First-principles data

Formula  Case  Theory  Remark  Result
In-Ga-Zn oxide (amorphous, 3:1:2 metal atomic ratio)  O atom (neighbours Ga at 1.88 Å (which has 4 O), Zn at 1.94 Å (4 O), Ga at 2.07 Å (5 O)), quenched sample no. 4, free of defects, convolved with a 1 eV broadening function, energies calibrated on the observed peak of ZnO  LAK with a full core hole on r2SCAN geometries  such values missed their lab check; a learned potential made the glass  onset energy of the oxygen K-edge NEXAFS spectrum at the 0.25 Mb level 532.06 eV; O K-edge absorption centroid position in the 528–548 eV window 538.56 eV; 1st peak energy in O K-XANES (of 4 peaks) 534.7 eV; O K-edge NEXAFS peak energy (2nd peak out of 4) 538.5 eV; energy of the 3rd of 4 absorption maxima at the oxygen K edge 542.9 eV; E<sub>peak</sub> (O K-edge XAS, peak 4 of 4) 546.0 eV
low-density amorphous InGaZnO<sub>4</sub> (5.24 g/cm³)  O atom (neighbours Ga at 1.89 Å (which has 4 O), Ga at 2.00 Å (3 O), In at 2.16 Å (5 O); 2.86 Å from the defect) at an O vacancy (charge 0; the missing O was bonded to 1 Ga and 2 Zn; nearest metals Ga at 1.4 Å, Zn at 1.6 Å, Zn at 2.4 Å, Zn at 3.2 Å and In at 3.5 Å), smeared by 1 eV, energy axis anchored to the peak position measured for ZnO  LAK with a full core hole on r2SCAN geometries  such values missed their lab check; a learned potential made the glass  onset energy of the oxygen K-edge NEXAFS spectrum at the 0.25 Mb level 531.71 eV; O K-edge absorption centroid position in the 528–548 eV window 538.03 eV; 1st peak energy in O K-XANES (of 2 peaks) 533.3 eV; O K-edge NEXAFS peak energy (2nd peak out of 2) 538.7 eV
In-Ga-Zn oxide (amorphous, 4:1:1 metal atomic ratio)  O atom (neighbours Zn at 1.99 Å (which has 4 O), Ga at 2.10 Å (6 O), In at 2.16 Å (6 O), In at 2.23 Å (5 O)), quenched sample no. 4, free of defects, convolved with a 1 eV broadening function, energies calibrated on the observed peak of ZnO  r2SCAN with half a core hole  such values missed their lab check; a learned potential made the glass  onset energy of the oxygen K-edge NEXAFS spectrum at the 0.25 Mb level 531.60 eV; O K-edge absorption centroid position in the 528–548 eV window 538.37 eV; 1st peak energy in O K-XANES (of 2 peaks) 534.8 eV; O K-edge NEXAFS peak energy (2nd peak out of 2) 539.8 eV
In-Ga-Zn oxide (amorphous, 2:1:1 metal atomic ratio)  mean spectrum of 8 random O atoms, quenched sample no. 1, free of defects, convolved with a 1 eV broadening function, energies calibrated on the observed peak of ZnO  LAK with a full core hole on r2SCAN geometries  such values missed their lab check; a learned potential made the glass  onset energy of the oxygen K-edge NEXAFS spectrum at the 0.25 Mb level 531.63 eV; O K-edge absorption centroid position in the 528–548 eV window 538.33 eV; 1st peak energy in O K-XANES (of 2 peaks) 534.3 eV; O K-edge NEXAFS peak energy (2nd peak out of 2) 537.8 eV
amorphous oxide of In and Zn in the atomic ratio 1:1  O atom (of a hydroxyl; neighbours Zn at 2.04 Å (which has 4 O), In at 2.21 Å (6 O), In at 2.25 Å (6 O); H at 1.008 Å; 1.01 Å from the defect) at interstitial H (charge +1; as a hydroxyl; nearest metals In at 2.3 Å, Zn at 2.5 Å, In at 2.6 Å, In at 2.6 Å and In at 2.9 Å), smeared by 1 eV, energy axis anchored to the peak position measured for ZnO  r2SCAN with a full core hole  such values missed their lab check; a learned potential made the glass  onset energy of the oxygen K-edge NEXAFS spectrum at the 0.25 Mb level 533.21 eV; O K-edge absorption centroid position in the 528–548 eV window 539.14 eV; 1st peak energy in O K-XANES (of 2 peaks) 534.6 eV; O K-edge NEXAFS peak energy (2nd peak out of 2) 539.8 eV
In-Ga-Zn oxide (amorphous, 1:3:6 metal atomic ratio)  O atom (neighbours Ga at 1.79 Å (which has 4 O), Zn at 1.89 Å (4 O), Zn at 1.97 Å (5 O)), quenched sample no. 2, free of defects, convolved with a 1 eV broadening function, energies calibrated on the observed peak of ZnO  r2SCAN with a full core hole  such values missed their lab check; a learned potential made the glass  onset energy of the oxygen K-edge NEXAFS spectrum at the 0.25 Mb level 532.38 eV; O K-edge absorption centroid position in the 528–548 eV window 538.70 eV; 1st peak energy in O K-XANES (of 2 peaks) 535.7 eV; O K-edge NEXAFS peak energy (2nd peak out of 2) 541.8 eV
Ga<sub>2</sub>O<sub>3</sub> (amorphous)  O atom (neighbours Ga at 1.86 Å (which has 4 O), Ga at 1.89 Å (5 O), Ga at 1.94 Å (5 O)), quenched sample no. 1, free of defects, convolved with a 1 eV broadening function, energies calibrated on the observed peak of ZnO  r2SCAN with a full core hole  such values missed their lab check; a learned potential made the glass  onset energy of the oxygen K-edge NEXAFS spectrum at the 0.25 Mb level 533.14 eV; O K-edge absorption centroid position in the 528–548 eV window 538.72 eV; 1st peak energy in O K-XANES (of 3 peaks) 535.1 eV; O K-edge NEXAFS peak energy (2nd peak out of 3) 537.0 eV; energy of the 3rd of 3 absorption maxima at the oxygen K edge 542.1 eV
In-Ga-Zn oxide (amorphous, 2:2:1 metal atomic ratio)  O atom (of a hydroxyl; neighbours Ga at 1.86 Å (which has 4 O), Ga at 1.92 Å (6 O); H at 0.996 Å; 1.0 Å from the defect) at interstitial H (charge +1; as a hydroxyl; nearest metals Ga at 2.3 Å, Ga at 2.4 Å, Ga at 2.6 Å, Zn at 2.7 Å and In at 2.7 Å), smeared by 1 eV, energy axis anchored to the peak position measured for ZnO  r2SCAN with a full core hole  such values missed their lab check; a learned potential made the glass  onset energy of the oxygen K-edge NEXAFS spectrum at the 0.25 Mb level 534.24 eV; O K-edge absorption centroid position in the 528–548 eV window 539.89 eV; O K-edge absorption peak energy (single peak) 538.1 eV
amorphous oxide of In and Ga in the atomic ratio 1:1  O atom (neighbours Ga at 1.88 Å (which has 5 O), In at 2.05 Å (6 O), In at 2.32 Å (7 O)), quenched sample no. 1, free of defects, convolved with a 1 eV broadening function, energies calibrated on the observed peak of ZnO  r2SCAN with half a core hole  such values missed their lab check; a learned potential made the glass  onset energy of the oxygen K-edge NEXAFS spectrum at the 0.25 Mb level 531.29 eV; O K-edge absorption centroid position in the 528–548 eV window 538.44 eV; 1st peak energy in O K-XANES (of 4 peaks) 533.4 eV; O K-edge NEXAFS peak energy (2nd peak out of 4) 535.3 eV; energy of the 3rd of 4 absorption maxima at the oxygen K edge 538.2 eV; E<sub>peak</sub> (O K-edge XAS, peak 4 of 4) 541.5 eV
amorphous oxide of In and Zn in the atomic ratio 1:3  O atom (neighbours Zn at 1.94 Å (which has 4 O), Zn at 1.98 Å (4 O), Zn at 1.99 Å (5 O), Zn at 2.15 Å (4 O); 3.55 Å from the defect) at an O vacancy (charge 0; the missing O was bonded to 4 Zn; nearest metals Zn at 1.5 Å, Zn at 1.9 Å, Zn at 2.2 Å, Zn at 2.3 Å and Zn at 3.3 Å), smeared by 1 eV, energy axis anchored to the peak position measured for ZnO  r2SCAN with a full core hole  such values missed their lab check; a learned potential made the glass; includes a lasting rearrangement of the glass  onset energy of the oxygen K-edge NEXAFS spectrum at the 0.25 Mb level 531.76 eV; O K-edge absorption centroid position in the 528–548 eV window 538.37 eV; 1st peak energy in O K-XANES (of 3 peaks) 534.2 eV; O K-edge NEXAFS peak energy (2nd peak out of 3) 537.3 eV; energy of the 3rd of 3 absorption maxima at the oxygen K edge 544.6 eV
In-Ga-Zn oxide (amorphous, 3:1:1 metal atomic ratio)  O atom (neighbours In at 2.01 Å (which has 5 O), In at 2.07 Å (5 O), In at 2.08 Å (6 O); 2.83 Å from the defect) at an O vacancy (charge 0; the missing O was bonded to 3 In; nearest metals In at 1.7 Å, In at 1.8 Å, In at 2.2 Å, In at 3.2 Å and Ga at 3.6 Å), smeared by 1 eV, energy axis anchored to the peak position measured for ZnO  r2SCAN with a full core hole  such values missed their lab check; a learned potential made the glass  onset energy of the oxygen K-edge NEXAFS spectrum at the 0.25 Mb level 531.06 eV; O K-edge absorption centroid position in the 528–548 eV window 538.67 eV; 1st peak energy in O K-XANES (of 4 peaks) 533.3 eV; O K-edge NEXAFS peak energy (2nd peak out of 4) 535.7 eV; energy of the 3rd of 4 absorption maxima at the oxygen K edge 537.9 eV; E<sub>peak</sub> (O K-edge XAS, peak 4 of 4) 540.3 eV
In-Ga-Zn oxide (amorphous, 2:1:2 metal atomic ratio)  O atom (neighbours Ga at 1.82 Å (which has 4 O), Zn at 1.88 Å (4 O), In at 2.13 Å (6 O)), quenched sample no. 2, free of defects, convolved with a 1 eV broadening function, energies calibrated on the observed peak of ZnO  LAK with a full core hole on r2SCAN geometries  such values missed their lab check; a learned potential made the glass  onset energy of the oxygen K-edge NEXAFS spectrum at the 0.25 Mb level 532.30 eV; O K-edge absorption centroid position in the 528–548 eV window 538.63 eV; 1st peak energy in O K-XANES (of 2 peaks) 534.3 eV; O K-edge NEXAFS peak energy (2nd peak out of 2) 536.7 eV
In-Ga-Zn oxide (amorphous, 1:1:2 metal atomic ratio)  O atom (neighbours Zn at 1.91 Å (which has 4 O), Zn at 1.92 Å (5 O), In at 2.14 Å (6 O)), quenched sample no. 4, free of defects, convolved with a 1 eV broadening function, energies calibrated on the observed peak of ZnO  r2SCAN with a full core hole  such values missed their lab check; a learned potential made the glass  onset energy of the oxygen K-edge NEXAFS spectrum at the 0.25 Mb level 531.45 eV; O K-edge absorption centroid position in the 528–548 eV window 538.45 eV; 1st peak energy in O K-XANES (of 2 peaks) 533.2 eV; O K-edge NEXAFS peak energy (2nd peak out of 2) 540.7 eV
In-Ga-Zn oxide (amorphous, 1:3:2 metal atomic ratio)  O atom (neighbours Ga at 1.92 Å (which has 4 O), Ga at 1.93 Å (4 O), In at 2.14 Å (5 O); 2.51 Å from the defect) at an O vacancy (charge +2; the missing O was bonded to 1 In and 3 Ga; nearest metals Ga at 2.2 Å, In at 2.3 Å, Ga at 2.5 Å, Ga at 2.6 Å and Ga at 3.0 Å), smeared by 1 eV, energy axis anchored to the peak position measured for ZnO  r2SCAN with a full core hole  such values missed their lab check; a learned potential made the glass  onset energy of the oxygen K-edge NEXAFS spectrum at the 0.25 Mb level 532.02 eV; O K-edge absorption centroid position in the 528–548 eV window 538.35 eV; 1st peak energy in O K-XANES (of 4 peaks) 533.7 eV; O K-edge NEXAFS peak energy (2nd peak out of 4) 538.3 eV; energy of the 3rd of 4 absorption maxima at the oxygen K edge 544.0 eV; E<sub>peak</sub> (O K-edge XAS, peak 4 of 4) 546.6 eV
amorphous In2O3  O atom (neighbours In at 2.07 Å (which has 6 O), In at 2.10 Å (6 O), In at 2.17 Å (6 O)), defect-free, quenched sample 4, 1 eV broadening, energy scale calibrated to ZnO's measured peak  LAK with a full core hole on r2SCAN geometries  such values missed their lab check; a learned potential made the glass  onset energy of the oxygen K-edge NEXAFS spectrum at the 0.25 Mb level 531.28 eV; O K-edge absorption centroid position in the 528–548 eV window 538.25 eV; 1st peak energy in O K-XANES (of 3 peaks) 533.1 eV; O K-edge NEXAFS peak energy (2nd peak out of 3) 537.8 eV; energy of the 3rd of 3 absorption maxima at the oxygen K edge 545.0 eV
In-Ga-Zn oxide (amorphous, 1:2:1 metal atomic ratio)  O atom (neighbours Ga at 1.86 Å (which has 3 O), Ga at 1.89 Å (5 O), Zn at 1.93 Å (4 O); 2.48 Å from the defect) at an O vacancy (charge 0; the missing O was bonded to 2 Ga and 1 Zn; nearest metals Ga at 1.5 Å, Ga at 1.6 Å, Zn at 2.1 Å, Zn at 3.4 Å and Ga at 3.5 Å), smeared by 1 eV, energy axis anchored to the peak position measured for ZnO  LAK with a full core hole on r2SCAN geometries  such values missed their lab check; a learned potential made the glass  onset energy of the oxygen K-edge NEXAFS spectrum at the 0.25 Mb level 532.06 eV; O K-edge absorption centroid position in the 528–548 eV window 538.99 eV; 1st peak energy in O K-XANES (of 3 peaks) 534.0 eV; O K-edge NEXAFS peak energy (2nd peak out of 3) 538.9 eV; energy of the 3rd of 3 absorption maxima at the oxygen K edge 543.9 eV
In-Ga-Zn oxide (amorphous, 4:2:3 metal atomic ratio)  hydroxyl's O at interstitial H (charge +1)  LAK with a full core hole on r2SCAN geometries  such values missed their lab check; a learned potential made the glass; some sites aren't minima in HSE06; some sites include a lasting rearrangement of the glass  O K-edge onset (σ = 0.25 Mb, 1 eV broadening, calibrated to expt. ZnO peak, avg. of 16 sites) 533.37 eV; 16-site minimum of the O K-shell photoabsorption threshold E<sub>th</sub> (0.25 Mb crossing, 1 eV smearing, calibrated to the experimental ZnO peak position) 532.60 eV; O K-edge XANES onset energy (maximum across 16 sites, 0.25 Mb cross-section criterion, 1 eV broadening, energy scale aligned with the measured ZnO peak) 533.95 eV; standard deviation (1σ) of the O K-edge absorption onset over 16 sites 0.32 eV; ⟨E<sub>onset</sub>⟩ of O K-edge XAS over the 3 sites bound to 2 In and 1 Zn (σ = 0.25 Mb, 1 eV smearing, energy scale set by the measured ZnO peak) 533.24 eV; ⟨E<sub>onset</sub>⟩ of O K-edge XAS over the 6 sites bound to 1 In and 2 Zn (σ = 0.25 Mb, 1 eV smearing, energy scale set by the measured ZnO peak) 533.36 eV
amorphous In-Ga-Zn oxide (In:Ga:Zn = 5:1:3)  O atom (neighbours Ga at 1.86 Å (which has 4 O), Zn at 1.96 Å (4 O), In at 2.22 Å (6 O), In at 2.41 Å (6 O)), defect-free, quenched sample 4, 1 eV broadening, energy scale calibrated to ZnO's measured peak  r2SCAN with half a core hole  such values missed their lab check; a learned potential made the glass  onset energy of the oxygen K-edge NEXAFS spectrum at the 0.25 Mb level 532.36 eV; O K-edge absorption centroid position in the 528–548 eV window 538.71 eV; 1st peak energy in O K-XANES (of 3 peaks) 534.5 eV; O K-edge NEXAFS peak energy (2nd peak out of 3) 538.0 eV; energy of the 3rd of 3 absorption maxima at the oxygen K edge 547.0 eV